{"compound": "Li9PN2", "space_group": "R-3m", "method": "optB88-vdW", "remark": "doubtful: it includes the strain energy of another functional's geometry", "Li3N–Li3P mixing energy (P6/mmm endmembers as reference) [meV per atom]": 55.12}
{"compound": "Heusler LiPd2Ge", "space_group": "Fm-3m", "system": "(110) surface, 4.2 Å film", "method": "DFT (LDA)", "remark": "doubtful: it includes the strain energy of another functional's geometry", "surface formation energy [J/m^2]": 1.09}
{"compound": "IrNiGe2", "space_group": "Pmn21", "system": "(100) surface, 5.4 Å film", "method": "PET-OMat-S (machine-learned potential)", "surface formation energy [J/m^2]": 1.45}
{"compound": "Hf5C2N3", "space_group": "C2/m", "system": "S substituting for N (site 2 of 2), 1 in 9", "method": "DFT-r2SCAN", "energy of substitution [eV]": 1.96}
{"compound": "ordered CuInS0.5Te1.5", "space_group": "C2", "method": "DFT-PBE", "E_form [eV per atom]": -0.32}
{"compound": "lanthanum yttrium aluminum oxide LaYAl2O6", "space_group": "R32", "system": "neutral O vacancy defect (v_O) (6-fold site), supercell size: 40 atoms, reference: pure elements", "method": "SevenNet-l3i5 (machine-learned potential)", "ΔE_f [eV]": 7.20}
{"compound": "CsCNO(001) surface", "space_group": "Pnma", "system": "11.2 Å thick film", "method": "PBE+D4", "conduction band minimum below the vacuum level [eV]": 1.11}
{"compound": "aluminum indium gallium nitride AlIn4GaN6", "space_group": "Cm", "method": "DFT-PBEsol", "density ρ [g/cc]": 6.436, "mean NN distance [Å]": 1.996, "lattice parameter a [Å]": 5.894, "cell length b [Å]": 10.23, "length of lattice vector c [Å]": 5.480, "β (conventional cell) [°]": 90.06}
{"compound": "intermetallic CuInAl", "space_group": "Fmmm", "method": "DFT-PBE", "DOS near E_F (about ±0.2 eV) [states/eV per atom]": 0.352}
{"compound": "1T-SnSSe", "system": "two-dimensional (2D) nanosheet, 2L", "method": "revTPSS", "remark": "doubtful", "conduction band minimum below the vacuum level [eV]": 5.07}
{"compound": "Ga2AlPAs2", "space_group": "P3m1", "method": "PBEsol+D3", "reciprocal of the direction-averaged inverse hole effective mass [m_0]": 0.150}
{"compound": "BiSbSeTe2", "system": "Cd atom occupying a Bi lattice site (Cd_Bi) in a sheet, 1 of 4 replaced", "method": "PBE+D3", "calculated largest gap near E_F [eV]": 0.717, "calculated HOMO-LUMO gap [eV]": 0.000}